Simulation summary

compound  case  theory  remark  binding energy (positive if bound) relative to interstitial H 9.1 Å into the In0.5Ga0.5As (Fermi level at the VBM of In0.5Ga0.5As) [eV]  binding energy (positive if bound) relative to interstitial H 9.1 Å into the In0.5Ga0.5As (Fermi level at mid-gap of In0.5Ga0.5As) [eV]  binding energy (positive if bound) relative to interstitial H 9.1 Å into the In0.5Ga0.5As (Fermi level at the CBM of In0.5Ga0.5As) [eV]
As dangling bond (backed by one Al, one Ga and one In) with added H near the interface of Al2O3 on As-terminated In0.5Ga0.5As(001)  depth 1.1 Å in the In$_{0.5}$Ga$_{0.5}$As, upper As-terminated (001) face against Al$_2$O$_3$, interface 1  HSE06  one site in one model; a lower structure may be missing; not checked against measurements  0.59  1.11  1.63